SiAs (Fd-3m), start: HSE06 by derived from G₀W₀@HSE06 -> one-shot GW bandgap correction ΔE_g on top of HSE06 0.78 eV
S (R-3) by rev-vdW-DF2 -> theoretical density 2.09 g/cm³, formation energy with respect to competing phases 15 meV per atom [experimental value: S (S8 molecular solid, Fddd): density 2.07 g/cm³ (298 K)]
PaSb (R-3m) by r²SCAN+rVV10 -> theoretical density 9.88 g/cm³, formation energy with respect to competing phases 42 meV per atom, cohesion energy 5.41 eV per atom, Fermi-level density of states 0.26 per eV per atom
V2ZnSi3 (P4/mmm) by DFT (r2SCAN) -> max. atomic moment 1.47 μ_B, magnetisation μ_0M 0.00 T, magnitude of the spin polarisation P at the Fermi energy 0.00 %, min(E_non-FM) − E_FM -74 meV per magnetic atom